| Crystal | System | Functional | Remark | Penetration energy of the molecule through the preadsorbed layer vs. gas phase [eV] |
|---|---|---|---|---|
| H2 adsorbed on Mo(110) precovered with 1.7 PhMe per nm² | in-plane cell area 1.75 nm² | RPBE//rev-vdW-DF2 | the search may have missed a lower arrangement of the layer; a rough estimate, and no saddle | 0.31 |